DFT results

HSE06 predicts that carbon at an interstitial site near the interface of nitrided SiO2 with the polar basal faces of 4H-SiC (0.6 Å into the amorphous SiO2 from interface 2, the C face, (000-1), of 4H-SiC against nitrided SiO2, bonded to 1 N + 1 O + 1 Si at charge +2, bonded to 1 N + 1 O + 2 Si at charge -2) (remark: one site in one model) has an integrated spin density in charge state 0 of 0.00 μB, a nearest-neighbor distance of the C atom, to O, charge state 0 of 1.248 Å and an atomic charge of C in the intrinsic atomic orbital basis, charge state 0 of 0.08 e.
HSE06 gives an O vacancy with added 2 H near the interface of SiO2 on Si(001) (model 2) (0.2 Å into the amorphous SiO2 from interface 1) (remark: one site in one model) an integrated spin density in charge state +1 of 1 μB and a maximum Hirshfeld spin moment on a single atom (Si), charge state +1 of 0.52 μB.
HSE06 gives arsenic vacancy near the Al2O3/In0.5Ga0.5As(110) interface (0.6 Å into the In0.5Ga0.5As from interface 1, the upper (110) face of In0.5Ga0.5As against Al2O3, at a site bonded to 1 Al + 2 Ga + 1 In) (remark: one site in one model) an integrated spin density in charge state +3 of 0.00 μB and a shortest distance between neighbouring atoms across the vacancy, Ga-In, charge state +3 of 4.53 Å.
HSE06 predicts that N_O near the a-Al2O3/a-InGaZn4O7 interface (0.3 Å into the amorphous Al2O3 from interface 1, at a site bonded to 1 Al + 1 Ga + 2 Zn) (remark: one site in one model) has an integrated spin density in charge state +2 of 1 μB, a nearest-neighbor distance of the N atom, to O, charge state +2 of 1.362 Å, an atomic charge of N in the intrinsic atomic orbital basis, charge state +2 of -0.31 e and a maximum Hirshfeld spin moment on a single atom (N), charge state +2 of 0.64 μB.